Co1 Ga1 Ir2 (space group P4/mmm, no. 123) / r2SCAN / ε″ (interband, 0.5 eV) 25 / ε″ (interband, 0.75 eV) 26 / ε″ (interband, 1 eV) 25 / ε″ (interband, 1.25 eV) 24 / ε″ (interband, 1.5 eV) 25 / ε″ (interband, 2 eV) 23
C1 N2 Ta6 (space group P3̄1m, no. 162) / r2SCAN / η of the EFG at N 0.00 / N NQCC (absolute value) 0.047 MHz / highest nuclear quadrupole resonance frequency of nitrogen 0.035 MHz
B1 Eu1 Pd3 (space group Pm3̄m, no. 221) / r2SCAN / free-carrier plasma energy without interband screening 2.99 eV / lowest unscreened intraband plasma energy over electric-field directions 2.82 eV / solar-weighted absorptance of an optically thick sample 46 % / luminous transmittance of a 10 nm thick film 25 % / avg. Im ε_inter for λ from 800 to 2500 nm 26
C₂₁H₁₃N₃O₂ (space group P1̄, no. 2) / r2SCAN+rVV10 / calculated VBM–CBM gap 1.99 eV
Bi1 Ga2 Y1 (space group P4/mmm, no. 123) / r2SCAN / Bi 6s PDOS per atom integrated over occupied states 1.6 / mean energy of the filled bismuth 6s states measured from the Fermi level -11.17 eV / Bi 6p PDOS per atom integrated over occupied states 3.1 / mean energy of the filled bismuth 6p states measured from the Fermi level -3.37 eV
In4 Ni15 Zr1 (space group P4/mmm, no. 123) / r2SCAN / formation energy per atom -0.12 eV per atom
BaSn(IO3)6 (space group R3) / r2SCAN / I 5p PDOS per atom integrated over occupied states 2.2 / DOS-weighted average of E − E_VBM over occupied I 5p states -5.00 eV / O 2p PDOS per atom integrated over occupied states 5.0 / DOS-weighted average of E − E_VBM over occupied O 2p states -2.27 eV
Br6 F1 Li4 Mo1 (space group F4̄3m, no. 216) / r2SCAN+U+rVV10 / spacing between the uppermost valence band and the next one of like spin 0.12 eV
Ag1 Au2 Ba1 Ga1 (space group I4̄m2, no. 119) / r2SCAN / bulk resistivity times mean free path along the axis where the product is largest 26.5 ×10⁻¹⁶ Ω m²
Ba2 H6 Ru1 (space group Fm3̄m, no. 225) / r2SCAN / Ba 5p PDOS per atom integrated over occupied states 6.0 / DOS-weighted average of E − E_VBM over occupied Ba 5p states -12.43 eV / Ru 4d PDOS per atom integrated over occupied states 7.7 / DOS-weighted average of E − E_VBM over occupied Ru 4d states -1.00 eV / H 1s PDOS per atom integrated over occupied states 1.3 / DOS-weighted average of E − E_VBM over occupied H 1s states -2.86 eV
VSb2 (space group I4/mcm) / r2SCAN / N(EF) 0.46 per eV per atom
Au5 Cu6 Mn1 (space group Immm, no. 71) / r2SCAN / unsigned on-site spin magnetic moment (Mn, w/ SOC) 4.12 Bohr magnetons / net μ_spin (SOC) 4.46 μB per formula unit
Fe1 Mn2 O18 Ta6 (space group C2/m, no. 12) / r2SCAN+U / net spin moment 0.00 μ_B/atom
P1 Se2 Sn3 (space group I4/mmm, no. 139) / r2SCAN+rVV10 / Drude plasma energy ħΩ_p 4.13 eV / √⟨v_F²⟩ 6.78 ×10⁵ m/s / electrical resistivity times electron MFP 20.9 ×10⁻¹⁶ Ω m² / minimum plasma frequency 2.42 eV / Drude plasma energy (maximum over directions) 4.76 eV / resistivity × MFP along the best axis 15.9 ×10⁻¹⁶ Ω m²
CaAgIn6 (space group Cmmm) / r2SCAN / bulk resistivity times mean free path along the axis where the product is largest 14.7 ×10⁻¹⁶ Ω m²
F11 Hg1 Os2 (space group C2/m, no. 12) / r2SCAN / Os–F nearest-neighbor distance 1.83 Å / Hg–F nearest-neighbor distance 2.67 Å
L12 Pd3Sn (space group Pm-3m) / r2SCAN / avg. Bader vol. (Pd) 16.2 Å3 / avg. Bader vol. (Sn) 15.5 Å3
Ga3 Ru1 Tb1 (space group Pm3̄m, no. 221) / r2SCAN (remark: metallic, and in good metals electrons carry most of the heat) / K/μ 1.84 / compressional wave velocity 4.85 km/s / transverse sound velocity 2.72 km/s / average elastic wave velocity vm 3.03 km/s / Debye temperature 348 K / minimum lattice thermal conductivity κ_min 0.85 W m⁻¹ K⁻¹
Mg6AuIn (space group P-6m2) / r2SCAN / L* (CIELAB colour) 90 / CIELAB a* 0.00 / b* (CIELAB color) -2 / CIELAB chroma 2
Al1 In1 Si2 Sr3 (space group Imm2, no. 44) / r2SCAN / real part ε1 of the complex permittivity for 633 nm light 11 / imaginary part of the dielectric function at 633 nm 12
Ag1 Am1 Cs2 I6 (space group Fm3̄m, no. 225) / r2SCAN+rVV10 / unsigned on-site spin magnetic moment (Am, w/ SOC) 5.88 Bohr magnetons / net μ_spin (SOC) 5.88 μB per formula unit
Ca1 Ga1 Sc1 Zn1 (space group F4̄3m, no. 216) / r2SCAN / Ga 4p PDOS per atom integrated over occupied states 3.2 / mean energy of the filled gallium 4p states measured from the Fermi level -1.82 eV
Ca2PuBr6 (space group R-3) / r2SCAN+rVV10 / E above hull 77 meV atom⁻¹ / E_coh per atom 3.95 eV per atom / ρ_calc 4.20 g/cm3 / E_form (SOC) -2.015 eV per atom
Au6 Cu5 Ge1 (space group Cmmm, no. 65) / r2SCAN / ε″ (interband, 3 eV) 8.2 / ε″ (interband, 5 eV) 5.8
Cu1 Y6 Zn5 (space group Cmmm, no. 65) / r2SCAN / free-carrier plasma energy without interband screening 3.74 eV / lowest unscreened intraband plasma energy over electric-field directions 3.52 eV / position of the lowest plasmon resonance 12.62 eV / solar-weighted absorptance of an optically thick sample 48 % / luminous transmittance of a 10 nm thick film 30 % / spectral width of the hyperbolic regime 0.00 eV
Cu2 In2 S6 Si1 (space group Cc, no. 9) / r2SCAN / avg. Bader vol. (Cu) 14.2 Å3 / avg. Bader vol. (In) 17.9 Å3 / avg. Bader vol. (Si) 5.2 Å3 / avg. Bader vol. (S) 26.5 Å3
Mo1 O5 Pb2 (space group C2/m, no. 12) / r2SCAN / avg. Bader vol. (Pb) 23.3 Å3 / avg. Bader vol. (Mo) 11.3 Å3 / avg. Bader vol. (O) 16.4 Å3
RbZnP3O9 (space group R32) / r2SCAN shifted to the HSE06 gap / refractive index for 589 nm light polarised normal to the c axis 1.53 / refractive index nc at 589 nm 1.51
Au7 Ga2 Zn2 (space group Imm2, no. 44) / r2SCAN / Au 5d PDOS per atom integrated over occupied states 9.7 / mean energy of the filled gold 5d states measured from the Fermi level -4.90 eV / Zn 3d PDOS per atom integrated over occupied states 10 / mean energy of the filled zinc 3d states measured from the Fermi level -7.85 eV / Ga 4s PDOS per atom integrated over occupied states 1.4 / mean energy of the filled gallium 4s states measured from the Fermi level -6.99 eV
Mg4Ir2GaSi (space group P-6m2) / r2SCAN / L* (CIELAB colour) 77 / CIELAB a* -2 / b* (CIELAB color) 3 / CIELAB chroma 3
Al2 Au8 Pd1 (space group C2/m, no. 12) / r2SCAN / L* (CIELAB colour) 84 / CIELAB a* 2 / b* (CIELAB color) 9 / CIELAB chroma 9
LiGa(BO₃)(OH)·H₂O (space group Cc, no. 9) / r2SCAN+rVV10 / formation energy per atom -1.86 eV per atom